Computed values

## aminated monoclinic HfO₂(001) with bridging NH₂ at 3.8 per nm² and bridging OH at 3.8 per nm², etch step *Hf + *OH + HF(g) + NH3(g) → *Hf-F + H2O(g) + NH3(g) (HF turning OH into H2O, with NH3 as the proton's relay), periodic surface cell, 1.06 nm² in area
RPBE//r2SCAN+rVV10 results
remark: not checked against measurements; other bonds change too; the barrier may be largely the molecule's release from another site; the path doesn't form the gaseous product; the surface is metastable, as it has a lower form
reverse barrier from the adsorbed products: 0.64 eV

## clean SnO₂(110) (rutile), ligand transfer O* + COF2 → O-COF* + F*, which hands F to a top Sn atom (originally bonded to 5 O), periodic surface cell, 1.29 nm² in area
ωB97M-V//r2SCAN+rVV10 results
remark: not checked against measurements; a barrierless path may exist; a higher saddle may lie on the way; sensitive to the slab's thickness; the saddle covers only a later part of the step; the saddle covers only part of the step
reverse barrier: 1.80 eV